Crystal & Space group & Method & Cell volume per atom [Å³ per atom] \\
\hline
Nb2RuCo3 & R-3m & GGA-PBEsol & 12.9 \\